compound; space group; functional; net magnetic moment [μB/atom]
Cr3Ag2O10; P1; r²SCAN+U; 0.00